| compound | space group | system | method | result |
|---|---|---|---|---|
| trirutile-type nickel tantalate | - | - | PBEsol+DMFT | largest lasting moment of a d shell in the paramagnet 1.858 μB; largest instantaneous moment of a d shell 1.901 μB |
| CrMn2S6 | C2/m | - | PBEsol+DMFT | largest lasting moment of a d shell in the paramagnet 2.841 μB; largest instantaneous moment of a d shell 3.130 μB |
| Pd4FeMn3 | P2/m | - | PBEsol+DMFT | largest lasting moment of a d shell in the paramagnet 3.938 μB; largest instantaneous moment of a d shell 4.028 μB |
| Al5CoPt4 | P4/mmm | - | PBEsol+DMFT | largest lasting moment of a d shell in the paramagnet 0.391 μB; largest instantaneous moment of a d shell 1.348 μB; mass enhancement of the quasiparticles 1.308 |
| FeCsSb | P4/nmm | under 2 GPa pressure | PBEsol+DMFT | largest lasting moment of a d shell in the paramagnet 1.556 μB; largest instantaneous moment of a d shell 2.255 μB; mass enhancement of the quasiparticles 3.166 |
| Al2PdRhFe2Zr2 | P-4m2 | in the Ti2Fe2RhPdAl2 lattice | PBEsol+DMFT | largest lasting moment of a d shell in the paramagnet 0.298 μB; largest instantaneous moment of a d shell 1.656 μB; mass enhancement of the quasiparticles 1.367 |
| Ta4V2FeRu | P4/mmm | - | PBEsol+DMFT | largest lasting moment of a d shell in the paramagnet 0.337 μB; largest instantaneous moment of a d shell 1.834 μB; mass enhancement of the quasiparticles 1.282 |
| InCoTiHf | P4mm | uniaxial [110] strain of +2%, laterally clamped | PBEsol+DMFT | largest lasting moment of a d shell in the paramagnet 0.437 μB; largest instantaneous moment of a d shell 1.647 μB; mass enhancement of the quasiparticles 1.359 |
| Ni9ScMg2 | R-3m | (0001) in-plane biaxial strain of +2%, no out-of-plane cell relaxation | PBEsol+DMFT | largest lasting moment of a d shell in the paramagnet 0.183 μB; largest instantaneous moment of a d shell 1.003 μB; mass enhancement of the quasiparticles 1.810 |
| FeOsCaP2 | I-4m2 | - | PBEsol+DMFT | largest lasting moment of a d shell in the paramagnet 0.200 μB; largest instantaneous moment of a d shell 1.664 μB; mass enhancement of the quasiparticles 1.208 |
| GaLi5Mn2 | Pbam | in the Mn2Ag5Ga lattice | PBEsol+DMFT | largest lasting moment of a d shell in the paramagnet 3.653 μB; largest instantaneous moment of a d shell 3.740 μB |
| NiCo5Ir4 | P-6m2 | - | PBEsol+DMFT | largest lasting moment of a d shell in the paramagnet 0.892 μB; largest instantaneous moment of a d shell 1.663 μB; mass enhancement of the quasiparticles 2.061 |
| Fe2Si | P-3m1 | - | PBEsol+DMFT | largest lasting moment of a d shell in the paramagnet 2.300 μB; largest instantaneous moment of a d shell 2.572 μB |
| Mo2InC | P63/mmc | - | PBEsol+DMFT | largest lasting moment of a d shell in the paramagnet 0.122 μB; largest instantaneous moment of a d shell 1.750 μB; mass enhancement of the quasiparticles 1.103 |
| WNbS5 | P2_1/m | - | PBEsol+DMFT | largest lasting moment of a d shell in the paramagnet 0.097 μB; largest instantaneous moment of a d shell 1.656 μB; mass enhancement of the quasiparticles 1.072 |
| NiHgC4N4S4 | I-4 | - | PBEsol+DMFT | largest lasting moment of a d shell in the paramagnet 1.817 μB; largest instantaneous moment of a d shell 1.891 μB |